a single Cu adatom on Cu(100) with Au in a quarter of its top layer by transition-state theory on RPBE with r2SCAN+rVV10's prefactor (remark: not checked against measurements; the added element's arrangement is assumed) => rate constant k_hop(25 °C) per path, easiest direction 5500 s⁻¹, rate constant k_hop(100 °C) per path, easiest direction 330000 s⁻¹, rate constant k_hop(250 °C) per path, easiest direction 3.4e+07 s⁻¹, rate constant k_hop(400 °C) per path, easiest direction 4.5e+08 s⁻¹